Within r2SCAN+U, ScMo3O6 [Ia-3, cubic] is found to have a D_calc of 5.77 g/cm3 and a signed distance to the hull of all other phases (positive above) of 103 meV/atom.

Within r²SCAN, Ta4MnFe [P4/mmm, tetragonal] is found to have a D_calc of 14.80 g/cm3, an E_coh of 6.67 eV per atom and a density of states at the Fermi level of 0.377 per eV per atom.